Calculated properties

When NaBN2H6 (P21/c) is calculated with HSE06, the calculated min. direct gap is 5.86 eV and the calculated energy gap including spin-orbit interaction is 5.84 eV.